triclinic Lu3CuO6 (P-1) was studied in PBEsol (remark: doubtful), where its hole mass (harmonic mean over directions) equals 1.242 m_e.
Within PBEsol, Ta4NbW5 (P4/mmm) is found to have a formation energy of -0.09 eV per atom.
When unstrained MnAl (τ, P4/mmm) is measured, the ordered moment is 1.94 μB (for Mn). cubic manganese aluminum (Pm-3m) (+1.6% (001) biaxial strain) was studied in r²SCAN, where its density of states within about 0.2 eV of the Fermi level equals 0.517 states/eV per atom, its mean Fermi velocity equals 5.524 10⁵ m/s, its spin polarisation near the Fermi level equals -40.96 % and its largest spin moment on one atom equals 3.368 μB.
Within LDA, rhombohedral RuCu3Al3 (R3m) is found to have a volume of 12.9 Å³ per atom.
Within rVV10, triclinic Ta2SnS6 (P1) (Cm atomic arrangement) is found to have a density of 5.212 g/cm³ and a mean distance to the nearest neighbour of 2.405 Å.
orthorhombic Mn2Te (Cmcm) was studied in rVV10 (remark: not the ground state; doubtful: a reported test of magnetic order or of stability may not show what is said of it), where its formation energy equals 0.01 eV per atom.
Within HSE06, trigonal AsAlNSb (P3m1) (same cell size and shape as InAlNSb) (remark: doubtful) is found to have a mean Fermi velocity of 9.770 10⁵ m/s.
Within MS2, monoclinic RbK2Tl3I6 (C2/m) is found to have an electron effective mass of 0.46 electron masses.
Ge6SnSe8 (R-3) was studied in vdW-DF, where its calculated smallest direct gap equals 0.550 eV.
tetragonal AlBN2 (P-4m2) (+3% (110) biaxial strain) was studied in GW (G0W0@PBE), where its calculated smallest direct gap equals 4.549 eV.
Within r²SCAN, orthorhombic PbZnSe2 (Pmc2_1) is found to have a hole mass (harmonic mean over directions) of 0.591 m_e and a median energy of the optical transitions of 4.612 eV.
211 MAX phase Nb2AlC was studied in PBEsol, where its formation energy equals -0.59 eV per atom.
hexagonal TeSe (P6_3/mmc) was studied in PBEsol, where its bulk modulus equals 59 GPa.
Mn2CuSnS4 (I-42m) (on the lattice of Mn2AgSnS4) was studied in vdW-DF-C09, where its magnetic moment equals 0.00 μB per atom.
rhombohedral SnZn4Te5 (R-3m) was studied in HSE06 (remark: doubtful: it includes the strain energy of another functional's geometry), where its formation energy equals -0.28 eV per atom.
rhombohedral HgMg4S2Te3 (R3m) was studied in r²SCAN, where its volume equals 29.3 Å³ per atom.
Ag2HgSiS4 (Pmn21) (-3% biaxial strain in the (001) plane) was studied in evGW0@r2SCAN, where its calculated smallest direct gap equals 1.653 eV and its median energy of the optical transitions equals 6.512 eV.
Fe10CoNi (P-1) was studied in EAM (force field), where its volume equals 11.6 Å³ per atom.
cubic palladium monosilicide (Pm-3m) was studied in HISS, where its bulk modulus equals 172 GPa.
Within r²SCAN, monoclinic CrPd2Ag6 (C2/m) is found to have a density of states within about 0.2 eV of the Fermi level of 0.359 states/eV per atom, a spin polarisation near the Fermi level of 24.13 % and a largest spin moment on one atom of 3.868 μB.
tetragonal InSbTe2 (P4/mmm) was studied in GAM, where its volume equals 34.4 Å³ per atom.
orthorhombic TaVO5 (Pmc2_1) was studied in PBEsol, where its formation energy equals -2.55 eV per atom.
Within PBEsol, monoclinic BaYLiTe3 (P2_1/m) (remark: doubtful) is found to have a hole mass (harmonic mean over directions) of 0.586 m_e.
Ta4Nb5 (P-3m1) was studied in PET-MAD-S 1.6 (machine-learned potential), where its formation energy equals -0.01 eV per atom.